Crystal  Symmetry  System  Functional  Remark  Result
wurtzite AlN  P63mc  K on Al's site, charge -2, no free-carrier scattering, 1e20 defects/cm³, averaged over directions  r2SCAN + T-matrix and Boltzmann transport  this method missed its lab check on dopants that give free carriers; the defect's scattering is probably a little low  lattice thermal conductivity κ_L at room temperature including only the force-constant perturbation of the defect 130 W/(m·K)
4H-SiC  P63mc  Pd on Si's site, 4H polytype, hexagonal (h) Si site, charge -1, 3 unpaired electrons, no free-carrier scattering, 1e20 defects/cm³  HSE06 (partly with r2SCAN force constants) + T-matrix and Boltzmann transport  the same calculation in r2SCAN missed its lab check on dopants that give free carriers; the defect's scattering is probably a little low; leaves out scattering by the defect's spin or reorientation; from a small supercell, whose images affect the defect strongly  in-plane (⊥ c) lattice thermal conductivity at room temperature 177 W/(m·K); κ_L ∥ c at room temperature 155 W/(m·K)
C  Fd-3m  zirconium on a lattice site, neutral, 1e20 defects/cm³  PBEsol (partly with r2SCAN force constants) + T-matrix and Boltzmann transport  the same calculation in r2SCAN missed its lab check; from a small supercell, whose images affect the defect strongly  LTC at room temperature with the defect modelled solely by its mass difference ΔM 565 W/(m·K); lattice thermal conductivity κ_L at room temperature including only the force-constant perturbation of the defect 719 W/(m·K)
zinc blende AlP  F-43m  yttrium incorporated on the aluminum sublattice, neutral  PBEsol (partly with r2SCAN force constants) + T-matrix and Boltzmann transport  the same calculation in r2SCAN missed its lab check; from a small supercell, whose images affect the defect strongly  lattice thermal conductivity κ_L (300 K, 1e17 defects/cm³) 82.0 W/(m·K); κ_lat(300 K) at a defect concentration of 1×10¹⁸ cm⁻³ 78.1 W/(m·K); κ_lat(300 K) at a defect concentration of 1×10¹⁹ cm⁻³ 63.2 W/(m·K); lattice thermal conductivity κ_L (300 K, 1e20 defects/cm³) 35.9 W/(m·K); κ_ph (T = 300 K, n_def = 1 × 10²¹ cm⁻³) 13.3 W/(m·K)
ZnInGaO4  R3m  hydrogen interstitial, ordered model, charge +1, no free-carrier scattering, averaged over directions  HSE06 (partly with r2SCAN force constants) + T-matrix and Boltzmann transport  the same calculation in r2SCAN missed its lab check on dopants that give free carriers; the defect's scattering is probably a little low; the real, disordered material conducts heat much less well; rough, as an atom is too loosely held to be harmonic  lattice thermal conductivity κ_L (300 K, 1e17 defects/cm³) 25.4 W/(m·K); κ_lat(300 K) at a defect concentration of 1×10¹⁸ cm⁻³ 25.3 W/(m·K); κ_lat(300 K) at a defect concentration of 1×10¹⁹ cm⁻³ 24.2 W/(m·K); lattice thermal conductivity κ_L (300 K, 1e20 defects/cm³) 19.2 W/(m·K); κ_ph (T = 300 K, n_def = 1 × 10²¹ cm⁻³) 10.4 W/(m·K)
corundum (Al2O3)  -  zirconium incorporated on the aluminum sublattice, charge +1, no free-carrier scattering, 1e20 defects/cm³  r2SCAN + T-matrix and Boltzmann transport  this method missed its lab check on dopants that give free carriers; the defect's scattering is probably a little low  in-plane (⊥ c) lattice thermal conductivity at room temperature 28.7 W/(m·K); κ_L ∥ c at room temperature 28.9 W/(m·K)
zinc blende BN  -  magnesium interstitial, charge +2, no free-carrier scattering  HSE06 (partly with r2SCAN force constants) + T-matrix and Boltzmann transport  the same calculation in r2SCAN missed its lab check on dopants that give free carriers; the defect's scattering is probably a little low; from a small supercell, whose images affect the defect strongly  lattice thermal conductivity κ_L (300 K, 1e17 defects/cm³) 901 W/(m·K); κ_lat(300 K) at a defect concentration of 1×10¹⁸ cm⁻³ 867 W/(m·K); κ_lat(300 K) at a defect concentration of 1×10¹⁹ cm⁻³ 674 W/(m·K); lattice thermal conductivity κ_L (300 K, 1e20 defects/cm³) 327 W/(m·K); κ_ph (T = 300 K, n_def = 1 × 10²¹ cm⁻³) 124 W/(m·K)
Si  -  silver interstitial, charge +1, no free-carrier scattering, 1e20 defects/cm³  r2SCAN + T-matrix and Boltzmann transport  this method missed its lab check on dopants that give free carriers  phonon thermal conductivity at room temperature including only the defect's force-constant perturbation and not its mass 117 W/(m·K)
c-BAs  -  tin incorporated on the arsenic sublattice, charge -1, no free-carrier scattering, 1e20 defects/cm³  r2SCAN + T-matrix and Boltzmann transport  this method missed its lab check on dopants that give free carriers  LTC at room temperature with the defect modelled solely by its mass difference ΔM 234 W/(m·K); lattice thermal conductivity κ_L at room temperature including only the force-constant perturbation of the defect 452 W/(m·K)
InP  -  iron incorporated on the indium sublattice, neutral, 5 unpaired electrons  r2SCAN + T-matrix and Boltzmann transport  this method missed its lab check; leaves out scattering by the defect's spin or reorientation  lattice thermal conductivity κ_L (300 K, 1e17 defects/cm³) 64.1 W/(m·K); κ_lat(300 K) at a defect concentration of 1×10¹⁸ cm⁻³ 63.5 W/(m·K); κ_lat(300 K) at a defect concentration of 1×10¹⁹ cm⁻³ 57.9 W/(m·K); lattice thermal conductivity κ_L (300 K, 1e20 defects/cm³) 36.2 W/(m·K); κ_ph (T = 300 K, n_def = 1 × 10²¹ cm⁻³) 15.1 W/(m·K)
wurtzite GaN  P63mc  interstitial F, charge -1, no free-carrier scattering, 1e20 defects/cm³, averaged over directions  PBEsol (partly with r2SCAN force constants) + T-matrix and Boltzmann transport  the same calculation in r2SCAN missed its lab check on dopants that give free carriers; the defect's scattering is probably a little low  phonon thermal conductivity at room temperature including only the defect's force-constant perturbation and not its mass 158 W/(m·K)
beta-Si3N4  -  carbon incorporated on the nitrogen sublattice, 2c (on the threefold axis) N site, neutral, 1 unpaired electron, 1e20 defects/cm³  r2SCAN + T-matrix and Boltzmann transport  this method missed its lab check; leaves out scattering by the defect's spin or reorientation; this method makes the pure crystal's conductivity far too high  in-plane (⊥ c) lattice thermal conductivity at room temperature 127 W/(m·K); κ_L ∥ c at room temperature 286 W/(m·K)